formula, symmetry, method, result
Yb6RuO12, R-3, DFT (r2SCAN), unscreened plasma frequency 0.79 eV; √⟨v_F²⟩ 0.78 ×10⁵ m/s; product of resistivity and mean free path 64.9 ×10⁻¹⁶ Ω m²; minimum plasma frequency 0.76 eV; maximum plasma frequency 0.85 eV; figure of merit ρλ along the optimal transport axis 58.2 ×10⁻¹⁶ Ω m²
Nb₂NiAu, P4/mmm, DFT (r2SCAN), Ni spin moment magnitude (with SOC) 0.45 Bohr magnetons
NaVO₂(IO₃)₂·H₂O, P2₁, r²SCAN+rVV10, average net Bader charge per Na atom 0.90 e; average net Bader charge per V atom 2.25 e; average net Bader charge per H atom 0.63 e; average net Bader charge per I atom 2.74 e; average net Bader charge per O atom -1.10 e
LiPbBrF2, Cmcm, hybrid DFT (HSE06), theoretical band gap 4.83 eV
MgZrGa, I4/mmm, DFT (r2SCAN), formation energy per atom -0.43 eV/atom
HfSnAs2, P-6m2, DFT (r2SCAN), CIELAB lightness L* 77; CIE 1976 a* coordinate 0.00; yellowness (b*) -3; CIELAB chroma 3
LiFeInF6, P42nm, r²SCAN+U, maximum sphere-projected spin moment 3.47 Bohr magnetons; energy change from the most favourable altermagnetic order to the most favourable competing order -0.6 meV per magnetic atom
Pt2MnAl, P4/mmm, DFT (r2SCAN), NN Pt–Al separation 2.69 angstrom; NN Pt–Mn separation 2.69 angstrom